DFT results

r2SCAN run on cubic TaWCr₂ (Fm3̄m), neutral vacancy on the Cr sublattice (VCr), supercell size: 32 atoms, reference: pure elements finished: E_form = 2.54 eV
PBEsol run on γ-MnO₂(001) surface (C2/m), film thickness 19.6 Å (remark: not the ground state) finished: electron affinity (EA) = 6.66 eV [expt.: MnO2 (β, P42/mnm): electron affinity = 5.29 eV (pyrolytic, n-type, high vacuum after heat treatment)]